Computed values

At the optPBE-vdW level, Ba2SrNAs [P4/mmm] shows a C44 of 30.08 GPa, a Poisson's ratio ν_H in the Hill approximation of 0.216, a polycrystalline longitudinal sound velocity of 4.078 km/s, a transverse elastic wave velocity in the polycrystal of 2.455 km/s and an elastic-constant Debye temperature T_D of 258.9 K. According to PBEsol, Al2 Cu2 Y1 Zr1 [P-6m2] (same cell size and shape as YZrCu2Ga2) has an electronic density of states near the Fermi level (within about 0.2 eV) of 0.824 states/eV per atom. According to HSE06, N1 Pd1 Ti2 [P6_3/mmc] has a computed band gap of 0.0 eV. At the PBEsol level, ordered Cs1.5K0.5LiP [Pm] shows a volume of 32 Å³/atom. According to r2SCAN, TiIrRhIn [I-4m2] has a volume of 16 Å³/atom. At the HSE06 level, calcium indate [Fd-3m] (-2.4% isotropic strain within the (001) plane) shows a crystallographic density D_x of 5.661 g/cc, a mean nearest-neighbor separation of 2.179 Å, a min. Ca–1NN distance of 2.222 Å, a longest Ca bond length in the first coordination shell of 2.222 Å and an ε_zz (z normal to the (001) plane) of 3.256 %. At the r2SCAN-L level, Ir1 Rh1 Ti4 [P4/mmm] shows an electronic density of states near the Fermi level (within about 0.2 eV) of 0.426 states/eV per atom. According to PET-MAD-S 1.6 (machine-learned potential), Na1 Rh1 Te2 [P-3m1] has a C44 of 18.99 GPa, a Poisson's ratio ν_H in the Hill approximation of 0.295, a polycrystalline longitudinal sound velocity of 3.460 km/s, a transverse elastic wave velocity in the polycrystal of 1.866 km/s and an elastic-constant Debye temperature T_D of 212.6 K. According to HSE06, At1 Ba2 Cs1 O6 [R-3] has a K_0 of 43 GPa. At the HSE06 level, Ca1 La1 [P4/nmm] shows an electronic density of states near the Fermi level (within about 0.2 eV) of 1.081 states/eV per atom. At the PET-OMAD-S (machine-learned potential) level, As2 Ba1 Cu4 [Cmmm] (biaxially strained by +2.4% in the (100) plane, cell otherwise fixed) (remark: without LO-TO splitting) shows a highest phonon wavenumber at q = 0 (without LO–TO splitting) of 250 cm^-1. At the rVV10 level, MoPtTe4 [P-3m1] (remark: without LO-TO splitting) shows a highest phonon wavenumber at q = 0 (without LO–TO splitting) of 201 cm^-1. According to rMS-RPBEl, WAlO4 [Cmmm] has a computed band gap of 0.0 eV. At the rVV10 level, In2Si2Te3S3 [Cm] shows an isotropic shear modulus μ (Hill approximation) of 14.95 GPa, a Hill-averaged Young's modulus of 38.45 GPa, a maximum phonon frequency at Γ (simulation cell) of 503.8 cm^-1, a ΔH_mix relative to InSiTe3 (P-31m) and InSiS3 (P-31m) of 14.57 meV per atom and a Poisson's ratio ν_H in the Hill approximation of 0.286. According to PET-OMat-S (machine-learned potential), Ta2AlC [R3m] has a volume of 15 Å³/atom. According to PET-OMat-S (machine-learned potential), Hf4 Sc1 Ti1 [Amm2] (-1.2% isotropic strain within the (100) plane) has a volume of 21 Å³/atom. At the PBEsol level, C6 Mg1 N6 O6 Sr2 [R-3] shows a volume of 11 Å³/atom. At the HSE06 level, Co1 Ru1 Ta1 [P6_3/mmc] (uniaxial strain ∥ [0001]: -3%) shows a volume of 13 Å³/atom. At the rVV10 level, Bi1 F2 S2 Sb1 [Pmn2_1] shows an electron effective mass m* of 0.50 m0. At the LDA level, CaCd3F8 [Pm-3m] shows a volume of 12 Å³/atom. At the PET-OMat-S (machine-learned potential) level, As1 C2 Sb1 Y4 [P-6m2] shows a K_0 of 85 GPa. According to PBEsol, CuAlGaS3Br [Cm] (+4.5% shear strain between [001] and [010]) has a lowest zone-center optical phonon frequency (negative if imaginary) of 50.38 cm^-1. At the MACE-MPA-0 (machine-learned potential) level, Ba1 O3 Sm2 [P-3m1] shows a C44 of 56.05 GPa, a Poisson's ratio ν_H in the Hill approximation of 0.284, a polycrystalline longitudinal sound velocity of 4.684 km/s, a transverse elastic wave velocity in the polycrystal of 2.571 km/s and an elastic-constant Debye temperature T_D of 332.0 K. At the r2SCAN level, L12 Pt3Ni (+2.25% shear deformation between [110] and [001]) shows a lowest zone-center optical phonon frequency (negative if imaginary) of 111.6 cm^-1. According to LAK, HfZrN2 [P-3m1] has an electronic density of states near the Fermi level (within about 0.2 eV) of 0.261 states/eV per atom. At the EAM (force field) level, Fe1 Ni2 Pt1 [P4/mmm] shows a K_0 of 192 GPa. At the HSE06 level, Ag3 Fr1 Rb2 Sb2 [R-3m] shows a volume of 36 Å³/atom. According to DD-RSH-CAM, Bi1 Cd2 O6 Sc1 [R3] (same cell size and shape as ScZn2BiO6) has a computed E_g (direct) of 4.480 eV. According to r2SCAN, ordered Hf0.5Zr0.5SnTe4 [I-4m2] has an electronic density of states near the Fermi level (within about 0.4 eV) of 0.365 states/eV per atom. At the r2SCAN level, Ni4In5Sn3 [P-43m] shows a volume of 20 Å³/atom. At the SevenNet-l3i5 (machine-learned potential) level, As2 B3 P2 Sb1 [P3m1] shows a formation energy of -0.1 eV per atom. According to PET-OMat-S (machine-learned potential), HfNbSi2As2 [P4mm] has a lowest zone-center optical phonon frequency (negative if imaginary) of 91.46 cm^-1.